DFT results

We ran HSE06 on r²SCAN geometries on an H atom (of a hydroxyl; nearest O at 0.989 and 1.73 Å; its O has Ga at 1.90 Å (which has 4 O), Zn at 2.14 Å (4 O), Zn at 2.33 Å (4 O)) at interstitial H (charge +1; as a hydroxyl; nearest metals Ga at 2.4 Å, Ga at 2.6 Å, Zn at 2.6 Å, Zn at 2.6 Å and Zn at 2.6 Å) in gallium zinc oxide (amorphous, 1 Ga per 1 Zn) (remark: such values missed their lab check, which had only other elements; a learned potential made the glass; includes a lasting rearrangement of the glass) and found that its quadrupolar coupling C_Q(²H) is 0.220 MHz and its quadrupole asymmetry parameter η is 0.02. When the band of the Si-N stretch of NH2 bonded to Si (mixed with the motion of the slab's own bonds; 3 modes per cell) at the reacting site before the step N-H* + MoCl5 → N-MoCl4* + HCl on β-phase Si₃N₄ (0001) surface with areal densities of 6.0 NH₂/nm² and 6.0 NH/nm² (cell area 1.5 nm²) is calculated with DFT-PBEsol, the bond length averaged over the stretching bonds is 1.732 Å. When pseudomorphic Cu on Ru(0001) is calculated with RPBE (remark: the same calculation in r2SCAN+rVV10 missed its lab check on wetting), the per-atom energy of deposited monolayer 1 relative to the unstrained bulk metal (negative if the film wets the substrate) is -0.24 eV, the formation energy per atom of monolayer 2 relative to the unstrained bulk metal is 0.01 eV, the formation energy per atom of monolayer 3 relative to the unstrained bulk metal is 0.04 eV, the change in surface free energy from the first ML at 0 K, with the metal chemical potential set to the bulk metal is -0.60 J m⁻², the per-atom atomization energy of the first adsorbed monolayer, to free atoms and the bare substrate is 3.28 eV and the energy per atom to bury the first monolayer beneath the top substrate layer is 0.92 eV. We ran r²SCAN+rVV10 with HSE06 band edges on the As interstitial in 2H-MoS₂ (P6₃/mmc) (best-case growth conditions for incorporation, μ_As = 0 eV with the elemental standard state as zero) (remark: a lower state may be missing; not checked against measurements) and found that its defect formation energy at the valence band maximum (q = +3) is 3.19 eV, its defect formation energy at the valence band maximum (q = +2) is 3.27 eV, its defect formation energy at the valence band maximum (q = +1) is 3.73 eV, its defect formation energy at the valence band maximum (q = 0) is 4.55 eV, its defect formation energy at the valence band maximum (q = -1) is 5.17 eV and its defect formation energy at the valence band maximum (q = -2) is 6.98 eV. We ran r²SCAN+rVV10 on polar orthorhombic (Pca21) Hf₀.₅Zr₀.₅O₂ with Fe on 18.8% of the cation sites and compensating vacancies on 4.69% of the O sites (zero stress, single Hf₁₃Zr₁₃Fe₆O₆₁ SQS, homogeneous polarization switching via the tetragonal phase) (remark: this method missed its lab check; an electronic state is unsure; the tetragonal structure is no minimum here, so the path may pass by others; real films switch at far lower fields) and found that its theoretical intrinsic coercivity from the steepest slope of the polarization-reversal path, forward is 12.2 MV/cm and its Ec,int from the path's maximum slope, backward direction is 8.8 MV/cm. We ran DFT-r2SCAN on (111) cleavage with H occupying interstitial sites on the fracture plane in Ge (Fd3̄m) (Γ_H = 3.58 nm⁻² (1 per 2 primitive 2D cells), cell charge q = 0, cleaved between atomic planes spaced by 2.46 Å) (remark: not checked against measurements; less certain, as the guest may lift the face's reconstruction) and found that its E_seg per H atom (bulk → relaxed cleavage surface, negative values weaken cohesion) is -2.26 eV, its relative change in relaxed W_sep vs. the pure crystal is -55.7 % and its Griffith work of fracture after relaxation (both fracture surfaces together) is 1.033 J m⁻². When the reaction Mo(CO)6 → Mo(CO)5* + CO at a full inhibitor layer of butylphosphonic acid (bound by BuPO3H2 + OH* → PC4H10O3* + H2O; 5.4 per nm²) on amorphous Al₂O₃ with 7.2×10¹⁴ OH/cm² (1.11 nm² supercell) is calculated with rev-vdW-DF2//r²SCAN+rVV10 (remark: not checked against measurements; a structure isn't fully relaxed; from a constrained structure, not a true saddle; one patch of a glass that a learned potential made; the reference layer relaxed to a lower form; the slab has a lower form), the TS energy relative to separated reactants is 11.99 eV and the activation energy from the adsorbed state is 12.39 eV. When the aqueous cleavage of the Si-O bond of SiH3-OH by HF with H3O⁺ (3 further explicit waters, etchant at 1 mol/L, its parts already together, associative path) is calculated with B3LYP-D4/C-PCM (remark: this method missed its lab check), the ΔG at 25 °C from the lower to the upper of the two points defining the ωB97M-V barrier is 47.2 kJ mol⁻¹. When interstitial O in amorphous In-Ga-Zn-O with an In:Ga:Zn atomic ratio of 3:2:1 (at a site where it rests at charge 0 as a peroxide ion, with O bonded to In at 2.13 Å, and O bonded to In at 2.26 Å, In at 2.36 Å, In at 2.37 Å) is calculated with DD-PBE0 (remark: a learned potential made the glass; not checked against measurements, and a related check on crystals missed; one site in one model), the transition level (0/2−) below Ec is 0.98 eV and the transition level (0/2−) above Ev is 2.29 eV. We ran PBEsol on r²SCAN+rVV10 geometries on a freestanding (111)-oriented HfO₂ thin film 5 cation layers thick, cut from the ferroelectric orthorhombic Pca2_1 phase (polar axis [001], F-substituted surfaces, 2 O per 45 Å² on each face exchanged for 2 F apiece) (remark: not checked against measurements; it may have no barrier to the lower form; only metastable) and found that its E_vac(P+ face) − E_vac(P− face) is -1.50 eV. We ran rev-vdW-DF2 on the bond scission of adsorbed Ta(CH₃)₄Cl that gives Ta(CH₃)₃Cl* and CH₃* on the Al-terminated (110) surface of Al₃Ta (remark: this method missed its lab check; the barrier may be too low, as DFT didn't follow the whole path) and found that its Ea from the adsorbed reactant is 0.05 eV. We ran PBE0-D3(BJ)//ωB97X-D3(BJ) on the gas-phase dissociative ionization e⁻ + ZrCpBr → ZrCp + Br⁺ + 2 e⁻ (remark: not checked against measurements; a ground state's spin is unsure) and found that its 0 K thermochemical threshold energy is 16.61 eV. When a surface Si atom (bonded to 4 O, and to N of the adsorbate; 1.4 Å below the adsorbate-free surface's top heavy atom) beside intact adsorbed Hf(NEtMe)4 on a-SiO₂ with OH coverage of 4.1 nm⁻² (at a coverage of 0.69/nm²) is calculated with r²SCAN ΔSCF on r²SCAN+rVV10 geometries (remark: its lab check passed, but had no case like this; one small patch, and a learned potential made the glass; the surface is metastable, as it has a lower form; at best metastable, as a reacted form is lower), the EB(Si 2p3/2) (adsorbate-free surface E_vac = 0, calibrated to one experimental line) is 108.55 eV, the EB(Si 2p3/2) − EB(substrate Si 2p3/2) is -0.31 eV, the initial-state contribution to the Si 2p3/2 core-level shift relative to the substrate peak is 0.14 eV and the Si 2p3/2 final-state shift vs. the substrate line is -0.45 eV. We ran ωB97M-V//ωB97X-D3(BJ) on the fragmentation pathway [Si(SiH₃)F₂]⁺ → Si(SiH₃)F + [F]⁺ (gas phase) (remark: not checked against measurements) and found that its dissociation energy (T = 0 K) is 15.37 eV. We ran HSE06 on r²SCAN geometries on an O atom (bonded to 1 In and 2 Ga; to 1 In, 2 Ga and 1 Zn without the defect; 2.63 Å from the defect) at interstitial H (charge -1; as H on metal; nearest metals Zn at 1.6 Å, In at 1.8 Å, In at 3.4 Å, In at 3.4 Å and Zn at 3.4 Å) in InGaZnO₄ quenched into the amorphous state at 3 K ps⁻¹ (remark: such values missed their lab check; a learned potential made the glass; usually not the lowest form at this charge; includes a lasting rearrangement of the glass) and found that its electric quadrupole coupling constant C_Q of the O-17 nucleus is 4.36 MHz. When a Ga atom (bonded to 4 O at 1.77 to 1.87 Å) in gallium zinc oxide (amorphous, 5 Ga per 1 Zn) (undefected host, quenched structure no. 1) is calculated with r²SCAN with semicore states (remark: such values missed their lab check; a learned potential made the glass), the ⁷¹Ga quadrupole coupling C_Q (eQV_zz/h) is -20.4 MHz. When the Se–Ag pair (neutral atoms, isolated) (lowest state found, referenced to the free atoms) is calculated with scalar-relativistic MP2 (remark: not checked against measurements), the potential energy of interaction with the atoms 0.45 Å apart is 3289.4 eV, the potential energy of interaction with the atoms 0.5 Å apart is 2340.6 eV, the potential energy of interaction with the atoms 0.6 Å apart is 1281.6 eV, the potential energy of interaction with the atoms 0.7 Å apart is 762.4 eV, the potential energy of interaction with the atoms 0.8 Å apart is 470.1 eV and the potential energy of interaction with the atoms 0.9 Å apart is 290.0 eV. We ran r²SCAN+rVV10 on a 2-atom titanium cluster supported on monolayer HfS₂ in the 1T phase (most stable three-dimensional or standing geometry) (remark: its magnetic state differs between methods) and found that its shortest intracluster Ti–Ti distance is 2.47 Å, its shortest bond length to surface S is 2.36 Å, its net Bader charge of the cluster is 1.44 e, its net spin magnetization of the cluster by Hirshfeld partitioning is 5.5 Bohr magnetons and its adhesion energy relative to the free cluster frozen in its supported geometry (positive = bound) is 3.97 eV. We ran optB88-vdW//rev-vdW-DF2 on CCHCHCHCC* → CCHCHCHC* + C* on Ir(211) (remark: the same calculation in rev-vdW-DF2 missed its lab check) and found that its Ea from the adsorbed reactant is 0.74 eV. When polar orthorhombic (Pca21) ZrO₂ with Al on 6.25% of the cation sites and compensating vacancies on 1.56% of the O sites (ε = +1% (biaxial), (001) film, Zr₃₀Al₂O₆₃ SQS supercell, uniform P reversal, oxygen moving across the cation planes via a Pbcm structure) is calculated with r²SCAN+rVV10 (remark: this method missed its lab check; real films switch at far lower fields), the theoretical intrinsic coercivity from the steepest slope of the polarization-reversal path, forward is 16.6 MV/cm and the Ec,int from the path's maximum slope, backward direction is 13.0 MV/cm. When a single Mg adatom on suspended graphene containing a triple vacancy (adsorption site, 69-atom periodic sheet) is calculated with r²SCAN+rVV10, the work function of the atom-bearing side is 3.79 eV. We ran ωB97M-V/SMD//B3LYP-D4 on the aqueous oxidation of the Si-Si bond of SiH3-SiH3 (a cluster model of silicon) by H2SO5 (extra explicit H2O: 3, etchant: 1 M and preassociated, oxidation: single-step) (remark: this method missed its lab check) and found that its in vacuo electronic energy contribution to the free energy of activation at 25 °C is 70.5 kJ mol⁻¹, its contribution of implicit solvation to the free energy of activation at 25 °C is 23.7 kJ mol⁻¹, its zero-point vibrational energy (ZPVE) contribution to the Gibbs energy of activation at 25 °C is -2.3 kJ mol⁻¹, its finite-temperature enthalpy correction to the Gibbs free energy barrier (without ZPVE) at 25 °C is 2.4 kJ mol⁻¹ and its ΔG‡ − ΔH‡ at 25 °C (entropic term, −TΔS‡) is 41.8 kJ mol⁻¹. When Al(N(CH₃)₂)Cp* → Al(N(CH₃)₂)* + Cp* on Al/Ir-terminated IrAl(110) (* = adsorbed) is calculated with RPBE//rev-vdW-DF2, the Ea from the adsorbed reactant is 0.28 eV. We ran DFT-r2SCAN on an extra La atom in methyl-doped organosilicate glass (SiCOH) at one CH3 to three Si (mean of per-cell minimum-energy sites) (remark: not checked against measurements; the glass is a bond-switching model) and found that its double donor level (2+/1+) above Ev is 1.87 eV and its donor level (1+/0) above Ev is 4.98 eV. We ran PBEsol on r²SCAN geometries on one impact of a neutral 5 eV Cl atom on bare Si(100), with buckled dimers (p(2×2)) (incident along the normal, aimed at a point 0.1 Å from the highest Si atom, on a line that passes 0.10 Å from Si at the top and 1.82 Å from Si 1.4 Å below the top, slab at 0 K, at the moment of the greatest force on the projectile) (remark: not checked against measurements; one trajectory, not a mean) and found that its potential energy relative to the slab at rest and the projectile at infinity is 0.03 eV. We ran scalar-relativistic r²SCAN on an isolated pair of neutral Co and Ni atoms (lowest electronic state found) and found that its highest occupied molecular orbital (HOMO) energy at r = 2 Å is -3.43 eV. We ran DFT-HSE06 on an O vacancy with 2 N replacing 2 neighboring O near the a-SiO₂/a-InGaZnO₄ interface (model 2) (6.6 Å into the a-InGaZnO₄ from interface 1) (remark: one site in one model; a metastable level; this method missed its lab check) and found that its (+1/0) charge transition level above the VBM of amorphous InGaZnO₄ is 1.17 eV. When an ordered monolayer of the thiol C7H8S (R-SH → RS* + ½ H2, R = benzyl) on bare W(110) (4.72 molecules per nm², 2 per cell) is calculated with rev-vdW-DF2 (remark: not checked against measurements), the energy change per molecule on reaction of the gas with the uncoated surface (negative if energy is released) is -2.79 eV, the energy change per unit area on reaction of the gas with the uncoated surface (negative if energy is released) is -13.2 eV/nm² and the bare-surface work function Φ0 is 5.09 eV. When the gas-phase dissociative ionization e⁻ + SiCl2(OEt) → SiCl2 + OEt⁺ (rearranged) + 2 e⁻ is calculated with ωB97M-V//ωB97X-D3(BJ) (remark: not checked against measurements), the 0 K thermochemical threshold energy is 9.11 eV. When a Zn atom (bonded to 5 O; 3.88 Å from the defect) at interstitial H (charge -1; as H on metal; nearest metals In at 1.7 Å, In at 2.1 Å, Zn at 2.9 Å, Ga at 3.0 Å and In at 3.1 Å) in amorphous In-Ga-Zn oxide (In:Ga:Zn = 4:2:3) is calculated with DFT-r2SCAN (remark: not checked against measurements; a learned potential made the glass; usually not the lowest form at this charge; without the cell's charged background, about 0.2 eV higher per unit of positive charge; with the core hole its sign may differ), the Zn 1s binding energy shift without final-state effects, relative to the Zn average in the defect-free film is -0.32 eV and the change in the atom's initial-state Zn 1s binding energy on introducing the defect is -0.19 eV. When TiCl₄ on bare TiN(111) (Ti termination) (coverage 1.08 per nm², reacted: split into TiCl (on Ti) and 3 × Cl (on Ti), 3 Ti-Cl bonds opened) is calculated with r²SCAN+rVV10 (remark: this method missed its lab check; the slab's magnetism is unchecked; the slab's magnetism is probably much exaggerated; other products may be lower), the reactive adsorption energy relative to the gas-phase molecule (negative = exothermic) is -6.02 eV. When an S atom (bonded to H and C, and to 2 Mo of the surface) of intact adsorbed HexSH on Mo(110)-(2×1) with 0.5 ML of O in threefold hollow sites (at a coverage of 0.89/nm²) is calculated with RPBE ΔSCF on r²SCAN+rVV10 geometries (remark: its lab check passed, but had no case like this; at best metastable, as a reacted form is lower), the sulfur 2p3/2 electron binding energy below the Fermi level after calibration against a single experimental peak is 163.89 eV.